Calculated properties

| formula | space group | case | method | theoretical Eg [eV] | observed |
|---|---|---|---|---|---|
| B2 RhAl | - | (110) biaxial strain, ε∥ = +2%, ε⊥ = 0 | HSEsol | 0.00 | - |
| C2H8AtN | C2/m | - | rVV10 | 3.50 | - |
| Pt3SeS5 | R3 | - | r²SCAN+rVV10 | 0.59 | - |
| tetragonal CdGeN2 | #122 | - | HSE06 | 2.11 | - |
| Lu8Fe2InGa5 | I4/mmm | - | PBEsol | 0.00 | - |
| rock-salt InP | #225 | +2.4% [110] uniaxial strain, lateral dimensions fixed | HSE06 | 0.00 | unstrained InP (zincblende, F-43m): band gap = 1.34 eV (300 K) |
| tetragonal La2Zn5Al3 | #115 | - | HSE06 | 0.00 | - |
| 27R-SiC | #160 | - | GFN1-xTB (tight binding) | 2.33 | SiC (α, P63mc): band gap = 3.0 eV (300 K) |
| rhombohedral Na2RuBr6 | #148 | - | PBEsol+SOC | 0.00 | - |
| orthorhombic In2Al3PAs4 | #44 | (001) in-plane biaxial strain of +2% | HSE06 | 1.86 | - |
| Mo5Ni4 | I4/mmm | - | rMS-RPBEl | 0.00 | - |
| monoclinic VSn2PtS8 | #10 | -2.4% strain applied along the [100] axis | r²SCAN+rVV10 | 0.00 | - |
| orthorhombic BaPbTi2O6 | #25 | in the unit cell of BaPbSn2O6 | PBEsol | 1.80 | - |
| BaCaAl4O8 | Pm | -1.5% biaxial strain in the (100) plane | HSE06 | 6.12 | - |
| CrP | I41md | - | HSE06 | 0.00 | - |
| USb | Pm-3m | - | HSE06 | 0.00 | USb (NaCl type, Fm-3m): band gap = 0 eV (metallic, no gap) |